Crystal, Symmetry, Theory, Remark, Softest optical mode frequency at q = 0 (negative if unstable) [1/cm]
triclinic C10H12P2, "P-1, #2", PET-OMat-S+D3(BJ) (machine-learned potential), doubtful: it relaxed to a cell whose proportions differ from the given one's by over 8%, 47.26